{"compound": "Ga7Ni3", "space_group": "Im-3m, cubic", "method": "r2SCAN", "maximum phonon frequency [cm⁻¹]": 303, "mean phonon frequency [cm⁻¹]": 158, "Debye temperature from the first moment of the phonon density of states [K]": 304, "largest phonon band gap [cm⁻¹]": 0, "vibrational zero-point energy [meV per atom]": 29.4, "c_v at 298 K [J/(g K)]": 0.355}
{"compound": "O'3-sodium nickel dioxide", "space_group": "C2/m, monoclinic", "method": "r2SCAN+U", "maximum phonon frequency [cm⁻¹]": 650, "highest longitudinal-optic mode frequency at the Brillouin zone centre [cm⁻¹]": 648, "mean phonon frequency [cm⁻¹]": 356, "Debye temperature from the first moment of the phonon density of states [K]": 683, "largest phonon band gap [cm⁻¹]": 0, "vibrational zero-point energy [meV per atom]": 66.2}
{"compound": "Ti2HfN4", "space_group": "Cmcm, orthorhombic", "method": "r2SCAN", "remark": "has imaginary modes; may be too low, without LO-TO splitting", "maximum phonon frequency [cm⁻¹]": 754}
{"compound": "Ca3GeO", "space_group": "Pnma", "method": "r2SCAN", "maximum phonon frequency [cm⁻¹]": 429, "highest longitudinal-optic mode frequency at the Brillouin zone centre [cm⁻¹]": 429, "mean phonon frequency [cm⁻¹]": 204, "Debye temperature from the first moment of the phonon density of states [K]": 392, "largest phonon band gap [cm⁻¹]": 0, "vibrational zero-point energy [meV per atom]": 38.0}